Calculations on Ti2CN (R-3m) with r2SCAN meta-GGA yield a heat of formation of -1.50 eV atom⁻¹. Calculations on MoEuO4 (I4_1/a) with r2SCANh yield a heat of formation of -2.73 eV atom⁻¹. Calculations on Pt2SrAs2 (P2_1/c) with r2SCAN meta-GGA yield a heat of formation of -0.85 eV atom⁻¹. With r2SCAN+rVV10, we obtain for BaZrAs2O8 (C2/m) a heat of formation of -2.43 eV atom⁻¹. Calculations on In3VO6 (Ia-3) with r2SCAN+U yield a heat of formation of -2.05 eV atom⁻¹. Calculations on ZrTe3 (P2_1/m) with r2SCAN+D4 yield a heat of formation of -0.83 eV atom⁻¹. Calculations on Ti8C3N4 (C2/m) with r2SCAN meta-GGA yield a heat of formation of -1.51 eV atom⁻¹. Calculations on Ba2CuP2O8 (C2/m) with r2SCAN+U yield a heat of formation of -2.77 eV atom⁻¹.